DFT results

CrAlCl6 (R3) by rev-vdW-DF2 → V/N 22.0 Å^3/atom
ordered Hf₀.₇₅Zr₀.₂₅S₂ (C2/m) by PBE+D3(BJ) → V/N 21.7 Å^3/atom
BInZr₂ (P6₃/mmc) by MACE-MPA-0 (machine-learned potential) → V/N 19.3 Å^3/atom
Al₂Ga₂NP₃ (R3m), pressurized to 1.5 GPa by GGA-PBEsol → V/N 17.8 Å^3/atom